First-principles data

trigonal AlSbO4 in P3221, #154 by SevenNet-l3i5 (machine-learned potential) => formation energy from the elements -1.9 eV atom⁻¹
double perovskite LiLa2RuO6, +1.5% [010] uniaxial strain by MACE-MPA-0 (machine-learned potential) (remark: not the ground state) => strain energy E_s 0.594 meV per atom, uniaxial tensile stress (negative in compression) 1.009 GPa